Computed values

At the DFT-HSE06 level, a (001)-oriented surface of AsPd4 (space group P-42_1c) (thickness t = 11.3 Å) (remark: doubtful: it includes the strain energy of another functional's geometry) shows a surface energy σ of 1.5 J/m².
At the EAM (force field) level, a (10-10)-oriented surface of AgCu4Ni (space group P-3m1) (thickness t = 4.5 Å) shows a surface energy σ of 1.5 J/m².
At the optB88-vdW level, the (001) surface of LaCrS3 (space group Pnma) (6.5 Å film) shows an IP of 4.7 eV.
At the r²SCAN+SOC level, a neutral Al interstitial in Ag3Al4 (space group R3) (28-atom cell) shows a DOS near EF (about ±0.4 eV) of 0.311 states/eV per atom.
At the DFT-r2SCAN level, the (10-11) surface of Pd8AuSn6 (space group R-3) (12.4 Å film) shows a DOS near EF (about ±0.2 eV) of 0.416 states/eV per atom.
At the DFT-HSE06 level, a P-on-O substitution (site 2 of 3) in Ge2InKO6 (space group C2/c) (site fraction 1/24) (remark: doubtful: it includes the strain energy of another functional's geometry) shows a ΔE_sub of 5.5 eV.
At the DFT-PBEsol level, a (10-10)-oriented surface of Mg2Ni3P (space group P6_3/mmc) (thickness t = 4.2 Å) shows a work function of 4.1 eV.
According to DFT (LDA), Mg5S3SeTe (space group Imm2) (remark: doubtful: it includes the strain energy of another functional's geometry) has a formation enthalpy of -1.3 eV atom⁻¹.
At the PET-OMat-S (machine-learned potential) level, Si4Ti2V3 (space group P2_1/c) shows a GH of 108.3 GPa, a Young's modulus (Voigt–Reuss–Hill average) of 267.8 GPa, a ν (Hill average) of 0.236, a longitudinal sound velocity vl (polycrystalline) of 8.095 km s⁻¹, an aggregate shear-wave velocity VS of 4.759 km s⁻¹ and a Debye temperature (elastic) of 652.8 K.
According to HSEsol+SOC, an In-on-Ag substitution in Ag2Al2La (space group I4/mmm) (25% In doping) has a DOS near EF (about ±0.4 eV) of 0.356 states/eV per atom.
At the DFT-HSE06 level, FeAsSe (space group P21/c) shows a calculated smallest direct gap of 1.301 eV. Experiment gives it a band gap of 0.6 eV (arsenopyrite type, ceramic, thermal gap, from data at 600-900 K, resistivity versus temperature).
According to DFT-HSE06, the (010) surface of IrSbP (space group P21/c) (6.2 Å film) has a calculated smallest direct gap of 0.990 eV.